## beta-silicon nitride (P6_3/m), C_Si–Ti_Si, total spin moment of 1 μB in the -1 charge state and 0 μB in the -2 charge state, with a metastable structure in the -2 charge state
HSE06 + one-dimensional multiphonon theory results
remark: it has rearranged away from the named sites; a lower electronic state was found; the carrier changes its orbital on the way; one vibration describes it poorly; from an extrapolated curve; such values missed their lab check badly, and real capture can be far faster
direct multiphonon electron capture cross-section at 300 K, charge state -1: 5.8e-18 cm²
direct multiphonon electron capture cross-section at 150 K, charge state -1: 8.5e-19 cm²
direct multiphonon electron capture cross-section at 450 K, charge state -1: 1.3e-17 cm²
C_n (300 K, direct multiphonon capture, defect charge q = -1 before capture): 8e-11 cm³/s
activation energy of the electron capture cross-section near 300 K, charge state -1: 0.06 eV

## a-InGaZnO (In:Ga:Zn = 3:2:1), O atom (bonded to 3 In and 1 Zn; 3.71 Å from the defect) at an O vacancy (charge +2; the missing O was bonded to 2 In, 1 Ga and 1 Zn; nearest metals In at 2.3 Å, In at 2.3 Å, Ga at 2.3 Å, Zn at 2.4 Å and Ga at 3.6 Å)
r2SCAN results
remark: not checked against measurements; a learned potential made the glass; includes a lasting rearrangement of the glass; without the cell's charged background, about 0.2 eV higher per unit of positive charge; with the core hole its sign may differ
initial-state ΔBE(O 1s) vs. the O mean in the defect-free film: 0.10 eV
initial-state contribution to the O 1s binding energy shift, referenced to the same atom with no defect present: 0.21 eV

## amorphous ZrO2 on amorphous Al2O3, O atom (bonded to 3 Zr at 2.02 to 2.12 Å; 2.7 Å from the defect's centre; 4.3 Å into the amorphous ZrO2 from the interface) at an O vacancy (charge +1; spin moment 1 μB; 5.6 Å into the amorphous ZrO2 from the interface) in a stack
PBEsol ΔSCF on HSE06 geometries results
remark: atoms' shifts narrowly missed their lab check; one small model of the interface; the mean of any spin-split line; includes a wider rearrangement of the stack
O 1s core-level shift with respect to the mean binding energy in the interior of a-ZrO2 without the defect: -0.15 eV

## silicon carbodiimide nitride (Aea2), Ta_Si defect
r²SCAN with HSE06 band edges results
remark: a further charge may be stable; this method missed its lab check
upper limit of the stable charge-state range: 1 e

## a-InGaZnO (In:Ga:Zn = 1:4:1), O atom (neighbours Ga at 1.88 Å (which has 4 O), Ga at 1.95 Å (4 O), In at 2.19 Å (6 O), In at 2.58 Å (6 O)), quenched structure 7, no defects, broadening of 1 eV, energy axis shifted so the ZnO peak matches experiment
r²SCAN with a full core hole results
remark: such values missed their lab check; a learned potential made the glass
leading-edge position of the O K-edge XAS at σ_abs = 0.25 Mb: 532.88 eV
E_centroid (O K-edge XAS, 528–548 eV): 538.21 eV
O K-edge NEXAFS peak position (1st of 2): 534.7 eV
E_peak (O K-edge XAS, 2nd of 2 peaks): 537.4 eV

## polar orthorhombic (Pca21) Hf0.75Zr0.25O2 with Ge on 6.25% of the cation sites, zero stress, single Hf23Zr7Ge2O64 SQS, single domain, axis 1 ∥ long axis, axis 3 ∥ P (fluorite reference)
r²SCAN+rVV10 results
remark: not checked against measurements
elastic stiffness constant C11: 312 GPa
elastic stiffness constant C22: 391 GPa
elastic stiffness constant C33: 395 GPa
elastic stiffness constant C23: 134 GPa
elastic stiffness constant C13: 92 GPa
elastic stiffness constant C12: 119 GPa

## Mo substituting for Ni at the (101) twin boundary in MnP-type NiSi, 1.98 solute atoms per nm²
PBEsol + Landauer transport results
remark: the same calculation in r2SCAN missed its lab check on pure metals' clean boundaries; a lower structure may exist; the solute changed the boundary's structure; what a magnetic solute adds depends strongly on the functional; the functionals differ on the solute's moment; may not be converged; its magnetic state is unsure
spin-up channel area-specific resistance: 4.22 fΩ m²
RA_↓: 4.22 fΩ m²

## a-InGaZnO (In:Ga:Zn = 10:1:1), O atom (bonded to 3 In and 1 Zn; 3.05 Å from the defect) at an O vacancy (charge +2; the missing O was bonded to 2 In and 1 Ga; nearest metals Ga at 2.1 Å, In at 2.4 Å, In at 2.4 Å, Zn at 2.9 Å and In at 3.5 Å)
LAK on r²SCAN geometries results
remark: such values missed their lab check; a learned potential made the glass
¹⁷O C_Q: 3.70 MHz

## amorphous Ga-Zn mixed oxide with a molar Ga-to-Zn ratio of 5:1, 102 O atoms, melt-quench model no. 7, without defects
r2SCAN results
remark: such values missed their lab check; a learned potential made the glass
all-site mean magnitude of C_Q (e²qQ/h) for ¹⁷O: 5.22 MHz
mean absolute ¹⁷O quadrupolar coupling constant C_Q over the 92 sites coordinated by 3 metal atoms: 5.43 MHz
mean absolute ¹⁷O quadrupolar coupling constant C_Q over the 9 sites coordinated by 4 metal atoms: 3.16 MHz

## reaction Hf(MeCp)(NH2)* → Hf(MeCp)* + NH2* on Hf/N-terminated HfN(100)
rev-vdW-DF2 results
d_TS(Hf-N), breaking bond: 3.22 angstrom
imaginary frequency of the transition state (magnitude, rigid slab): 207 cm-1
net Bader charge on the adsorbate in the activated complex: -0.32 e
zero-point energy correction to the forward activation energy: 0.00 eV

## α-cristobalite SiO2(101) surface with 4.9 single silanols/nm², etch step (*O)3Si(CH3) + CF3(g) → (*O)3Si(CH2•) + CHF3(g) (CF3• taking H), 1.63 nm² supercell
HSE06-D3(BJ)//r²SCAN+rVV10 results
remark: not checked against measurements
energy of adsorption before reaction (negative = favourable): -0.20 eV
energy of reaction for infinitely separated reactants and products: -0.09 eV
relative energy of the adsorbed product state (separated reactants = 0): -0.34 eV
desorption energy of the gas-phase product: 0.25 eV

## CH3OH* → CH3O* + H* step on the (0001) facet of Ru precovered with 1.3 DMPD per nm², 1.59 nm² cell, dmpd: 2,4-dimethylpentadienyl
rev-vdW-DF2 results
remark: this method missed its lab check on clean surfaces' barriers
forward activation barrier from the adsorbed reactant: 0.53 eV
reverse E_a relative to isolated adsorbed products: 1.15 eV

## adsorbate-free GaN(10-10), etch step *GaCl + Cl2(g) → *GaCl-Cl + Cl (on 1 N), where Cl is shared with Ga (Cl2 splitting its Cl-Cl bond; once the site has reacted with 1 Cl2), surface unit cell of 0.99 nm²
r²SCAN+rVV10 results
remark: not checked against measurements; a barrierless path may exist; a higher saddle may lie on the way; a lower path may exist; the saddle covers only a later part of the step
barrier height measured from the initial state of the reaction path: 0.57 eV
transition-state energy relative to the separated reactants: -2.38 eV

## amorphous In-Ga-Zn oxide (In:Ga:Zn = 5:1:3), In atom (bonded to 6 O; 3.14 Å from the defect) at interstitial H (charge +1; as a hydroxyl; nearest metals Ga at 2.5 Å, In at 2.6 Å, In at 2.6 Å, In at 2.9 Å and In at 3.1 Å)
LAK on r²SCAN geometries results
remark: such values missed their lab check, which had only other elements; a learned potential made the glass
¹¹⁵In NMR quadrupolar coupling parameter C_Q: -251 MHz

## LaCl3(10-10), reaction La* + 3 Cl* + 3 CH3OH(g) → La vacancy + La(OCH3)3(g) + 3 HCl(g) at a top La atom (originally bonded to 8 Cl), 1.96 nm² cell
HSE06-D3(BJ)//r²SCAN+rVV10 results
remark: r2SCAN+rVV10 missed its lab check on which materials etch
overall energy of reaction per atom etched: 7.01 eV

## interstitial hydrogen in amorphous indium germanium oxide (In:Ge = 5:1), site-averaged, O coordinated to 3 In
r2SCAN results
remark: a learned potential made the glass; not checked against measurements
energy relative to the mean O site, charge state +1: -0.33 eV